* RuTa3 [P4/mmm]: GGA-PBEsol phonon contribution to the basal-plane electrical resistivity at room temperature 6.932 micro-ohm cm, c-axis ρ_e-ph at room temperature 11.06 micro-ohm cm, EPC constant λ 0.216, electron mean free path at room temperature 16.95 nm
* WTa5CN5 [P3m1]: r²SCAN phonon contribution to the basal-plane electrical resistivity at room temperature 37.45 micro-ohm cm, c-axis ρ_e-ph at room temperature 2681 micro-ohm cm, EPC constant λ 0.260, electron mean free path at room temperature 4.832 nm
* V4N2PAs [P-6m2]: r²SCAN phonon contribution to the basal-plane electrical resistivity at room temperature 53.61 micro-ohm cm, c-axis ρ_e-ph at room temperature 68.38 micro-ohm cm, EPC constant λ 0.901, electron mean free path at room temperature 2.119 nm
* Ta2WV2 [R-3m], constrained to the V2WMo2 lattice: r²SCAN phonon contribution to the basal-plane electrical resistivity at room temperature 16.71 micro-ohm cm, c-axis ρ_e-ph at room temperature 15.97 micro-ohm cm, EPC constant λ 0.818, electron mean free path at room temperature 3.492 nm